Computed values

DFT-PBEsol run on orthorhombic LaFeSn2 (Cmcm) finished: magnetic moment per atom = 0.37 μ_B/atom
DFT-PBEsol run on tetragonal Mn6GaGe (P4/mmm) finished: magnetic moment per atom = 0.25 μ_B/atom
DFT (r2SCAN) run on orthorhombic BaEuAg2Cu2Ge4 (C222), +2% uniaxial strain along [001] finished: magnetic moment per atom = 0.68 μ_B/atom
DFT (r2SCAN) run on ZrRuMnAl (F-43m), -1.6% uniaxial strain along [001] finished: magnetic moment per atom = 0.84 μ_B/atom
r²SCAN+rVV10 run on tetragonal MoRhNi2 (P4/mmm) finished: magnetic moment per atom = 0.26 μ_B/atom
DFT-PBEsol run on hexagonal Eu2Zn2SiGe (P-6m2) finished: magnetic moment per atom = 2.33 μ_B/atom
DFT (LDA) run on tetragonal Fe3GaTl2 (P4/mmm) (remark: doubtful) finished: magnetic moment per atom = 0.99 μ_B/atom
hybrid DFT (HSE06) run on orthorhombic NiAg (Pmma), spins alternating (010) planes finished: magnetic moment per atom = 0.00 μ_B/atom
WC run on tetragonal CaCrRh2 (P4/mmm) finished: magnetic moment per atom = 0.50 μ_B/atom
r²SCAN+rVV10 run on FePd2PtNi4 (Pmmm) finished: magnetic moment per atom = 0.93 μ_B/atom
DFT (LDA) run on tetragonal MnSnGe (I4mm), spins parallel finished: magnetic moment per atom = 0.36 μ_B/atom
hybrid DFT (HSE06) run on cubic Ni2SiO4 (Fd-3m), -1.5% uniaxial strain along [111], other dimensions held finished: magnetic moment per atom = 0.57 μ_B/atom
BLYP run on CoNi3Se4 (P-43m), -1.5% biaxial strain in the (110) plane finished: magnetic moment per atom = 0.17 μ_B/atom
DFT-PBEsol run on tetragonal MnFe3Te4 (P-42m) finished: magnetic moment per atom = 0.04 μ_B/atom
DFT (LDA) run on orthorhombic CrBrI2 (Amm2) (remark: not the ground state) finished: magnetic moment per atom = 0.75 μ_B/atom
DFT (r2SCAN) run on tetragonal SrMnHgGa2 (P4/mmm) finished: magnetic moment per atom = 0.31 μ_B/atom